Computed values

At the r2SCAN level, NbRuCu4 (F-43m) shows a formation enthalpy of -0.03 eV/atom.

At the PBEsol level, SrTaB4 (P6/mmm) shows a formation enthalpy of -0.45 eV/atom.

According to mBEEF, LaTlSeTe (P-6m2) has a formation enthalpy of -1.42 eV/atom.

At the PET-MAD-S 1.6 (machine-learned potential) level, CdMg₇S₆Se₂ (P3m1) shows a formation enthalpy of -1.51 eV/atom.

At the PBEsol level, ZrV₃O₆ (R3̄) shows a formation enthalpy of -2.67 eV/atom.

According to HSE06, A15 Mo3Sn (Pm-3n) has a formation enthalpy of 0.05 eV/atom.

According to PET-MAD-S 1.6 (machine-learned potential), Ti4Te5S (C2/m) has a formation enthalpy of -0.95 eV/atom.

According to PET-OMAD-S (machine-learned potential), RbCuMgS₂ (Cmme) has a formation enthalpy of -1.02 eV/atom.

According to MACE-MPA-0 (machine-learned potential), AZTS (Ama2) has a formation enthalpy of -0.37 eV/atom.

According to r2SCAN, Co₄PdMn (Cm) (remark: doubtful: it includes the strain energy of another functional's geometry) has a formation enthalpy of 0.10 eV/atom.

According to SevenNet-0 (machine-learned potential), FeIr₂Ge (Fm3̄m) has a formation enthalpy of -0.14 eV/atom.

According to PBEsol, K₅LiSbAs (R3m) has a formation enthalpy of -0.39 eV/atom.

At the PBEsol level, TaCoNiTi (F-43m) shows a formation enthalpy of -0.24 eV/atom.

At the HSE06 level, ScInS₂ (R3̄m) (remark: doubtful: it includes the strain energy of another functional's geometry) shows a formation enthalpy of -1.44 eV/atom.

According to optPBE-vdW, zirconium orthogermanate (Cm) has a formation enthalpy of -2.58 eV/atom.

At the r2SCAN level, Ti2GaC (R3m) shows a formation enthalpy of -0.85 eV/atom.